We ran GGA-PBEsol on Nb₂Ti₂CN₃ [Cmmm] and found that its DOS within ~0.4 eV of EF is 0.386 states/eV per atom.

When a substitutional Sb impurity at the Cr site in SrCrO₂ [P4/mmm] (substituted fraction x = 1/8) is calculated with PBE+U, the M_tot per cell is 3 Bohr magnetons and the largest local spin magnetic moment μ_spin is 3.438 Bohr magnetons.

We ran GGA-PBEsol on Cd4Se3S [P-43m] and found that its largest normal-mode wavenumber at the simulation cell's Brillouin-zone center is 256.3 cm^-1 and its mixing enthalpy with respect to F4̄3m CdS and F4̄3m CdSe is 4.231 meV atom⁻¹.

When KLaZrTiO₆ [I4̄] is calculated with MACE-MPA-0 (machine-learned potential), the atomic volume is 13.2 Å^3/atom.

When the neutral As vacancy in ordered AlAs₀.₄Sb₀.₆ [I4̄m2] (30-atom simulation cell) is calculated with GGA-PBEsol, the average outward movement of the atoms coordinating the defect site is -0.352 Å and the maximum change in position of a host atom is 0.458 Å.

We ran LDA on Ga3AlB2AsSb5 [Cm] and found that its enthalpy of formation is 0.14 eV/atom.

We ran GGA-PBE on rhombohedral Bi (112̄0) (6.9 Å thick) and found that its electron affinity is 4.26 eV.

When Cd substituting for In in InAl2P3 [I-4m2] (1 in 5) is calculated with GGA-PBEsol (remark: doubtful: the moment doesn't fit the electron count, so bands are partly filled on this k-mesh), the calculated widest band gap in the vicinity of the Fermi level is 1.351 eV and the calculated electronic gap between occupied and empty levels is 0.000 eV.

We ran r²SCAN+D3(BJ) on a 2D form of AgBiAsCl [R3m] (1L) (remark: doubtful) and found that its ionization potential is 4.06 eV.

When PbCd₅SeS₄Te [Cm] is calculated with GGA-PBE, the atomic volume is 30.0 Å^3/atom.

When W₂Re (001) [Fmmm] (6.6 Å thick) is calculated with revPBE, the N(EF) is 0.954 states/eV per atom.

When Pb₄SnSe₅ [I4/mmm] is calculated with GGA-PBEsol, the B0 is 54 GPa.